We ran r²SCAN+rVV10 on Gd-doped monoclinic Hf0.25Zr0.75O2 (P21/c) with Gd on 6.25% of cation sites and charge-compensating vacancies on 1.56% of O sites (stress-free, one quasi-random Zr23Hf7Gd2O63 cell) and found that its mean Z* of Gd is 3.97 e, its mean Z* of Zr is 5.26 e, its mean Z* of Hf is 5.13 e and its mean Z* of O is -2.62 e.